Computed values

Crystal & System & Method & Remark & E$_{seg}$ relative to a substitutional site in bulk CoSi (negative if bound) [eV] \\
\hline
Al substituting for Co at the B20 CoSi(001)/O-terminated α-quartz SiO$_{2}$(0001) coincidence interface & substituting for Co 0.5 Å from the interface plane, towards the SiO2, one solute atom per 1.54 nm², matched at 8:7 surface cells, rotated by 0°, SiO2 strained by 2.9% and 1.8% & r²SCAN & not checked against measurements; an idealized interface, with no sites tried inside the SiO2; the partner has distorted; r2SCAN probably overstates its magnetism; the host has moments that may be an artifact; the interface was relaxed in a higher electronic state; the boundary rebuilt around the solute; the solute relaxes over 1 Å off that site & -2.10 \\
S_Co at the CSL interface between B20-type CoSi(001) and bcc Ta(110) & substituting for Co 1.8 Å from the interface plane, towards the Ta, one solute atom per 1.15 nm², matched at 6:15 surface cells, rotated by 1°, Ta strained by 2.7% and -3.2% & r²SCAN & not checked against measurements; an idealized interface, with no sites tried inside the Ta; r2SCAN probably overstates its magnetism; the host has moments that may be an artifact; the interface was relaxed in a higher electronic state; an atom of the other material was displaced; the solute relaxes over 1 Å off that site & -6.10 \\